DFT results

HBr on clean α-Al2O3(1-102), coverage 0.82 per nm², reacted: split into Br (on Al) and H (on O), 1 Br-H bond opened
functional: r²SCAN+rVV10
remark: not checked against measurements; other products may be lower
reactive adsorption energy from the gas (negative if exothermic): -2.05 eV